The C_O-C_O complex in ordered Hf0.5Zr0.5O2 (space group No. 7) (polar orthorhombic phase, Hf and Zr in alternate (001) planes, charge +2, on the O site with 2 Hf at 2.04 to 2.13 Å and 1 Zr at 2.17 Å and the O site with 2 Hf at 2.04 to 2.14 Å and 1 Zr at 2.17 Å, atom: Hf with 5 O at 1.96 to 2.16 Å and 2 C at 2.29 to 2.31 Å, 2.3 Å from the defect) was studied in r2SCAN meta-GGA (remark: leaves out electrons in basins with no nucleus), where its Hf Bader charge q (ground state) equals 2.54 e and its shift in the QTAIM atomic charge of Hf from its value in the defect-free crystal equals -0.12 e.
A surface Hf atom (bonded to 4 O, and to N of the adsorbate; 0.8 Å below the adsorbate-free surface's top heavy atom) beside intact adsorbed pyridine on clean m-HfO2(001) (0.95 nm⁻² coverage) was studied in r2SCAN on r2SCAN+rVV10 geometries (remark: the surface is metastable, as it has a lower form; a bond of the surface opens), where its ground-state q_Bader(Hf) equals 2.54 e and its Bader charge of Hf with the core hole (hole charge included) equals 2.69 e.
Within r2SCAN on r2SCAN+rVV10 geometries, a Hf atom (in C6H16HfN2; bonded to 2 N, and to 2 O of the surface) of the adsorbed product of the step O-Hf(NEtMe)3* + H → O-Hf(NEtMe)2* + HNEtMe (earlier: Hf(NEtMe)4 binds at O-H and loses NEtMe as HNEtMe) on (101) face of alpha-cristobalite SiO2 carrying 4.9 hydroxyls per square nanometre as single silanols (0.61 nm⁻² coverage) (remark: the product may have lower forms) is found to have a ground-state q_Bader(Hf) of 1.97 e, a Bader charge of Hf with the core hole (hole charge included) of 2.13 e, a ground-state local spin moment of Hf of 0.90 Bohr magnetons, a Hf local magnetic moment (spin part, with core hole) of 1.17 Bohr magnetons and a gain in QTAIM electron population of the adsorbate due to the core hole (exaggerates the charge transfer) of 0.29.
Within r2SCAN on r2SCAN+rVV10 geometries, a Hf atom (in C6H18HfN3; bonded to 3 N, and to 3 Ru of the surface) of the adsorbed product of the step Hf(NMe2)4 → Hf(NMe2)3* + NMe2* on bare Ru(0001) (coverage 0.99 per nm²) (remark: the product may have lower forms) is found to have a ground-state q_Bader(Hf) of 2.03 e, a Bader charge of Hf with the core hole (hole charge included) of 1.76 e and a gain in QTAIM electron population of the adsorbate due to the core hole (exaggerates the charge transfer) of 1.10.